Calculated properties

formula	symmetry	case	functional	result	experimental value
vanadium dioxyfluoride	P1	-	r²SCANh	net spin moment 0.00 Bohr magnetons per atom	-
V4MnNiIrSn	Pmm2	-	DFT-r2SCAN	largest atomic magnetic moment 3.35 μB; saturation magnetisation μ_0M_s 0.00 T; absolute spin polarisation at the Fermi level 0.00 %	-
AlF3	P41212	-	DD-r²SCANH	bandgap difference (lowest direct − fundamental, DD-r2SCANH) 0.00 eV	-
ZnZrN2	P63mc	(10-10) surface	DFT-r2SCAN	γ_surf 1.34 J m-2	-
Cr2HfGeSe6	Fdd2	-	DFT-r2SCAN	incompressibility 47 GPa	-
CoPtGa2Te6	P-31m	-	r²SCAN+rVV10	E_form -0.20 eV atom⁻¹	-
Mg2V3S5	C2/m	-	DFT-r2SCAN	lowest optical phonon frequency ω_opt(Γ) 87 cm-1	-
MnTiN2	Pna21	-	DFT-r2SCAN	crystallographic density D_x 4.45 g/cm3; ΔE vs. competing phases 52 meV/atom; cohesive energy of the solid 5.59 eV atom⁻¹	-
yttrium oxytungstate	P2_12_12_1	-	a learned potential, on a structure that the potential relaxed and DFT didn't	V_MLIP (MLIP-relaxed geometry, not DFT-relaxed) 12.82 Å³ per atom; MLIP formation energy (MLIP-relaxed structure, no DFT relaxation) -3.333 eV atom⁻¹; energy relative to competing phases from a machine-learning potential, on a geometry optimized with the potential but not with DFT 21 meV/atom	Y2WO6 (P2/c): formation enthalpy -2929 kJ/mol
Sc2Ti2O7	C2/m	-	DFT-r2SCAN	net spin moment 0.00 Bohr magnetons per atom	-
YBeGaO4	P2_1/m	spin polarisation off	DFT-r2SCAN	E_form -2.86 eV atom⁻¹	-
Ni4Pd	I4/mmm	(103) surface	r²SCAN+rVV10	γ_surf 2.34 J m-2	-